Calculated properties

r2SCAN meta-GGA run on near-interface V_N–H defect in the Al2SiO5/GaN(0001) stack, distance from interface 1 1.5 Å, within GaN, (0001) Ga-face in contact with Al2SiO5 (remark: one site in one model; a metastable level in HSE06; the passivant doesn't stay bonded at the defect; includes a wider rearrangement of the stack; its depth differs with its charge; the same calculation in HSE06 missed its lab check) finished: thermodynamic charge-state transition energy (+4/+3) from the valence band top of GaN = 2.02 eV, thermodynamic charge-state transition energy (+3/+2) from the valence band top of GaN = 0.39 eV
r2SCAN+rVV10 on rev-vdW-DF2 geometries run on adsorbate-free Al(111) surface, ordered monolayer of the carboxylic acid C19H38O2 (R-COOH → RCOO* + ½ H2, R = octadecyl), molecules packed at 4.84 per nm², 1 to a cell (remark: not checked against measurements) finished: surface work function prior to functionalisation = 4.21 eV
rev-vdW-DF2 run on bare molybdenum (110) substrate, band of the bend of CH bonded to two C and three Mo (mixed with the bend of CH bonded to two C, Mo and Pt; the 2nd highest in wavenumber of 4 such; one mode per cell) at the reacting site after the step Pt(MeCp)Me3 → Pt(MeCp)Me2* + Me*, slab model with a cell area of 1.1 nm² (remark: such values missed their lab check in r2SCAN+rVV10; other bonds also changed, which the equation doesn't show; the product may have lower forms) finished: harmonic frequency ω = 1050 cm⁻¹
DD-PBE0 on HSE06 geometries run on rutile germanium dioxide, Os on the Ge site, charge 0, spin 1, about D2h symmetry, nucleus: Os with 6 O at 1.95 to 1.97 Å, part of the defect and with the most spin (remark: transition-metal guests' couplings missed their lab check; much of the isotropic part may be the PAW potential's error; the PAW potential made test molecules' isotropic parts too large; the orbital term is left out, and may be large; the isotropic part lacks core polarization) finished: isotropic part of the ¹⁸⁹Os hyperfine tensor = -400 MHz
r2SCAN+rVV10 run on initially bare Si(111), with adatoms and rest atoms (2×2), after adsorbing 5.2 Cl per nm², 1.53 nm² cell (remark: a rebuilt layer, which a real surface needn't reach; from a provisional projection) finished: mean ICOHP for Cl-Si pairs where the added Cl binds to 1 Si = -7.01 eV, average covalent bond order ICOBI between Cl and Si for newly added Cl bonded to 1 Si = 0.89
r2SCAN+rVV10 run on a single V adatom on monolayer MoTe2 finished: nearest Te neighbor distance in the transition-state geometry of the most favorable hop = 2.71 Å, height h at the TS of the most favorable hop, above the top atom of the clean surface = 2.02 Å, Bader charge at the saddle point of the lowest-barrier hop = 0.54 e, abs(μ_spin) on the adatom (Hirshfeld, easiest-hop saddle) = 3.90 μ_B
RPBE//rev-vdW-DF2 run on reaction NH* + O* → OH* + N* on Si-terminated CoSi2(111) precovered with 9.9 N per nm², periodic surface cell of 1.12 square nanometres (remark: the surface itself rearranges; the layer rearranges into a higher form than its reference, and a lower one may exist; an adsorbed state may be short-lived; the program warned about an electronic state; may include a further rebuilding of the surface; a lower minimum lies just before the saddle) finished: Ea relative to separately adsorbed reactants = 0.46 eV
r2SCAN meta-GGA run on B on Si's site near the interface of Si3N4 on Si(001), 0.7 Å into the Si from interface 1 (remark: one site in one model; includes a wider rearrangement of the stack; the same calculation in HSE06 missed its lab check) finished: thermodynamic transition level ε(+1/0) relative to the Si valence band maximum = 0.14 eV, thermodynamic transition level ε(0/-1) relative to the Si valence band maximum = 0.31 eV
RPBE on rescaled r2SCAN geometries run on PdSi (Pnma), free-standing 0.84 nm thick (100) film, 12 atomic layers, both faces Si-terminated and cut 0.97 Å above the next Pd layer (remark: not checked against measurements) finished: energy per atom relative to the bulk crystal at 0 K = 0.289 eV/atom, excess energy normalized by the nominal surface area at 0 K = 1.28 J m⁻²
binary-encounter-Bethe (BEB) theory on G0W0 levels//ωB97X-D3(BJ) run on gaseous Mo(allyl)2, name: bis(allyl)molybdenum (remark: not checked against measurements; a ground state's spin is unsure) finished: peak total electron-impact ionisation cross-section = 24.7 Å², electron energy at the peak of the ionisation cross section = 66 eV
HSE06 hybrid DFT run on interface-adjacent O vacancy for o-HfO2(100) on a-SiO2, interface 2, 3.0 Å deep in orthorhombic HfO2, Hf coordination 4 (remark: one site in one model) finished: net spin moment of the cell at charge -1 = 1 μ_B, minimum hafnium–hafnium separation across the vacancy in the -1 charge state = 3.35 Å, largest Hirshfeld atomic magnetic moment, on Hf, in charge state -1 = 0.24 μ_B
RPBE ΔSCF on r2SCAN+rVV10 geometries run on bare TiN(100), C atom (bonded to 2 H and 2 C) of intact adsorbed Si(nPr)(OMe)3, coverage 0.56 per nm² (remark: not checked against measurements; the hole is probably overscreened in this small cell) finished: core-level C 1s binding-energy shift (relative to C bonded to 2 H and 2 C in gaseous Si(nPr)(OMe)3, after adding the adsorbate-free surface's work function) = -1.83 eV
optB88-vdW//rev-vdW-DF2 run on N(CH3)2-precovered (3.9 nm⁻²), Si-terminated TaSi2(10-12) with adsorbed TaBr5, periodic surface cell of 1.53 square nanometres (remark: the same calculation in rev-vdW-DF2 missed its lab check on clean surfaces; it may split as it lands) finished: ΔE_ads (negative for stable adsorption) = -0.94 eV
r2SCAN+rVV10 run on NH2/NH-terminated amorphous Si3N4 (4.3 NH2/nm², 4.3 NH/nm²), band of the antisymmetric C-H stretch of CH3 bonded to Si (6 modes per cell) at the reacting site after the step N-H* + SiMe3(NMe2) → N-SiMe3* + HNMe2, slab model with a cell area of 1.2 nm² (remark: not checked against measurements; one small patch, and a learned potential made the glass; the product may have lower forms) finished: infrared intensity I⊥ (per cell, field perpendicular to the surface plane) = 34 km/mol
PBEsol ΔSCF on r2SCAN+rVV10 geometries run on a-SiO2 terminated by OSi(CH3)3 (2.1 nm⁻²) and OH (2.1 nm⁻²), surface Si atom (bonded to O and 2 C, and to O of the adsorbate; 1.2 Å below the adsorbate-free surface's top heavy atom) beside reacted EtCOOH (turned into C4H9O2 (with CH3 from the slab, on Si)), adsorbate coverage of 0.69 per nm² (remark: its lab check passed, but had no case like this; one small patch, and a learned potential made the glass; the surface is metastable, as it has a lower form; other products may be lower) finished: Si 2p3/2 BE (vs. E_vac of the adsorbate-free surface, one-point calibration to experiment) = 106.09 eV, ΔEB(Si 2p3/2) relative to the substrate line = -2.04 eV
RPBE on r2SCAN geometries run on Ta_Ru in a-Ru50Ti50, mean of the per-site values (remark: not checked against measurements; a learned potential made the glass) finished: E_sub with μ_Ta and μ_Ru set to the bulk elements = 0.63 eV
r2SCAN meta-GGA run on hexagonal gallium nitride, defect pair of S on the N site and a Ga vacancy, spin-polarized, total moment 3 μB at charge state +1 and 2 μB at charge state 0, not the lowest-energy structure but a metastable one at charge state 0 (remark: the spin is unsure; such values missed their lab check) finished: ΔE_rel at q = +1, initial geometry q = 0 = 0.46 eV, HR factor, q = +1, starting at the q = 0 geometry = 11, effective phonon energy ħΩ in charge state +1, along the +1/0 configuration coordinate = 33 meV, ΔE_rel at q = 0, initial geometry q = +1 = 0.38 eV, HR factor, q = 0, starting at the q = +1 geometry = 8.7, effective phonon energy ħΩ in charge state 0, along the +1/0 configuration coordinate = 33 meV
LAK on r2SCAN geometries run on In-doped GaP (F-43m, 7.7×10²⁰ cm⁻³, 3.12% of Ga sites substituted), regularly spaced neutral dopants, constrained to the pristine r2SCAN cell, no SO coupling (remark: not checked against measurements) finished: CB velocity ratio (doped/undoped, corrected for zone folding, at the EF expected for 1 e⁻ per dopant) = 0.98, unfolded CB spectral weight at EF assuming 1 e⁻ per dopant = 97 %, fraction of conduction-band weight on indium at the level one electron per dopant would fill to = 1.6 %, pre-doping CB weight on the replaced atom at EF for 1 e⁻ per dopant = 1.9 %
r2SCAN meta-GGA run on an extra Ca atom in amorphous SiOCN with 11% H, charge +2, mean over cells' lowest sites (remark: the glass is a bond-switching model) finished: net Bader charge of Ca = 1.71 e, total magnetization = 0.0 μ_B
transition-state theory on RPBE with PBEsol's prefactor run on single zirconium atom on the (10-10) face of ruthenium (remark: the same calculation in r2SCAN+rVV10 missed its lab check on barriers; the program warned about an electronic state; the slab's magnetism may be an artefact) finished: jump rate per path in the next-easiest direction after the easiest at 25 °C = 5.8e-07 s⁻¹, jump rate per path in the next-easiest direction after the easiest at 100 °C = 0.0026 s⁻¹, jump rate per path in the next-easiest direction after the easiest at 250 °C = 37 s⁻¹, jump rate per path in the next-easiest direction after the easiest at 400 °C = 7400 s⁻¹
DFT (PBEsol) run on a (100) superlattice of rutile TiO2 and ZrO2, 7 and 1 cation planes in turn, stress-free, space group P2, the ideal rutile cell's axes, single domain at 0 K and fixed strain (remark: the same calculation in r2SCAN+rVV10 missed its lab check; the rutile cell can't hold a distortion that may lower it; functionals disagree on whether it's polar; the cell is polar, so this may be a frozen ferroelectric's response; undoped rutile TiO2 comes out much too soft) finished: ⟨εs⟩ = 159, zero-frequency relative permittivity along the layer normal = 129, εs along a = 129, static dielectric tensor component εbb = 154, εc(0) = 193
harmonic transition-state theory on RPBE//rev-vdW-DF2 run on the reaction cyclo[C(CO)CCHCHCH]* → cyclo[CCCHCHCH]* + CO* on Pt(111) finished: log10(k1/s⁻¹), forward step, T = 200 °C = 4.4, log10(k1/s⁻¹), forward step, T = 300 °C = 6.1, log10(k1/s⁻¹), forward step, T = 400 °C = 7.3, log₁₀(k_−1/s⁻¹), reverse step, per site with θ = 1 for each reacting adsorbate, T = 300 °C = 4.4
HISS run on 3C-silicon carbide, Zn on the Si site, M_tot = 3 μ_B at q = +1, M_tot = 2 μ_B at q = 0 (remark: such values missed their lab check) finished: ΔE_rel at q = +1, initial geometry q = 0 = 0.40 eV, HR factor, q = +1, starting at the q = 0 geometry = 8.1, effective phonon energy ħΩ in charge state +1, along the +1/0 configuration coordinate = 42 meV, ΔE_rel at q = 0, initial geometry q = +1 = 0.42 eV, HR factor, q = 0, starting at the q = +1 geometry = 8.0, effective phonon energy ħΩ in charge state 0, along the +1/0 configuration coordinate = 46 meV
harmonic transition-state theory on rev-vdW-DF2 run on Zn(C2H5)2_ads + WOF4_ads → Zn(C2H5)2F_ads + WOF3_ads over W(110) (remark: this method missed its lab check on barriers; only an estimate, as no saddle converged; further bonds break past the saddle) finished: lg(kf/s⁻¹) at 200 °C, site-normalised, unit coverages = -10.6, lg(kf/s⁻¹) at 300 °C, site-normalised, unit coverages = -6.5, lg(kf/s⁻¹) at 400 °C, site-normalised, unit coverages = -3.5
DFT-LDA run on Sr,W co-doped antipolar orthorhombic Pbca HfO2 with 6.25% Sr and 6.25% W on the cation sites, stress-free, Hf28Sr2W2O64 SQS supercell, one configuration (remark: not checked against measurements) finished: energy relative to the polar orthorhombic Pca2_1 phase = -17.2 meV per formula unit
HSE06 on r2SCAN+rVV10 geometries run on Lu-doped layered hexagonal GaN (33.3% of cation sites, layers held flat), εxx = εyy = +2% referred to the wurtzite phase's (0001) plane, one SQS realization, Ga32Lu16N48 (remark: this method missed its lab check) finished: computed band gap (counting any defect levels) = 2.47 eV
r2SCAN molecular dynamics run on AlN(10-10):F,H (F on each top Al, H on each top N), recoil ejection of Al from the surface, Al atom 2.45 Å below the topmost atom, with 4 Al-N bonds to the surface, recoil along the outward surface normal, 0.93 nm² cell, 0 K (remark: not checked against measurements; it probably comes clear as an ion, and the cost of making it neutral is counted; it probably has to squeeze past another atom; a weaker kick sends it skimming sideways, and might free it in the end) finished: energy threshold for recoil-induced ejection (E_thr) = 22.8 eV, threshold recoil energy normalized to the frozen-atom removal energy = 1.63
r2SCAN+rVV10 run on SiN:H (Si-rich, amorphous, H content 13 at.%, model Si52N56H16), reaction Si-N + HBr → Si-Br + H-N of one molecule with one Si-N bond, one representative bond, length 1.75 Å, reacting Si center with 1 H and 3 N neighbors, departing N with 3 Si at 108° and 133° relative to the bond (remark: the glass is a bond-switching model) finished: ΔZPE of the pre-reaction complex (vs. free molecule + bare glass) = 0.09 eV, zero-point vibrational energy correction to the reaction energy (isolated molecule and bare glass as reactants) = 0.16 eV
rev-vdW-DF2 run on gaseous Ti(C9H27Si4)(NMe2)3 (C9H27Si4 has SMILES C[Si](C)(C)[Si-]([Si](C)(C)C)[Si](C)(C)C), derived from a hypothetical crystal (space group R3c, 2 formula units per primitive cell) with the packing of the Hf analogue finished: permanent dipole moment = 3.76 D, lowest harmonic frequency = 27 cm⁻¹, mean r(Ti–N) = 1.897 Å, mean r(Ti–Si) = 2.640 Å
HSE06 on r2SCAN geometries run on amorphous indium gallium oxide with an atomic In:Ga ratio of 2:1, O atom (bonded to 3 In; 2.62 Å from the defect) at an O vacancy with one H 4.3 Å away (charge -1; as H on metal; the missing O was bonded to 2 In and 1 Ga; the metals nearest to the vacant site are In at 1.8 Å, In at 2.0 Å, In at 2.2 Å, In at 2.3 Å and In at 3.8 Å) (remark: such values missed their lab check; a learned potential made the glass; it may ionize in a larger cell; metals trap two of the electrons, and in HSE06 such forms are almost never as stable as charge +1) finished: nuclear quadrupole coupling constant C_Q of ¹⁷O = 4.99 MHz
r2SCAN meta-GGA run on a-InGaZnO (In:Ga:Zn = 1:2:1), O atom (neighbours Ga at 1.95 Å (which has 4 O), Zn at 2.07 Å (3 O), Zn at 2.09 Å (5 O), In at 2.11 Å (4 O); 2.42 Å from the defect) at an O vacancy (charge 0; the missing O was bonded to 1 In, 1 Ga and 1 Zn; nearest metals Ga at 1.6 Å, Zn at 1.8 Å, In at 2.5 Å, Zn at 3.2 Å and Ga at 3.3 Å) (remark: such values missed their lab check; a learned potential made the glass) finished: nuclear quadrupole coupling constant C_Q of ¹⁷O = 1.77 MHz, EFG asymmetry parameter η = 0.42
DD-PBE0 on HSE06 geometries run on m-hafnium oxide, defect pair of Nb on the Hf site and an O vacancy, charge -3, spin 1, on the O site with 3 Hf at a mean 2.08 Å, about C1 symmetry, nucleus: Hf with 6 O at 2.11 to 2.46 Å and 1 Nb at 2.78 Å, 2.78 Å from the atom with the most spin (remark: the ground state is unsure) finished: Voronoi spin population of the atom = 0.058 electrons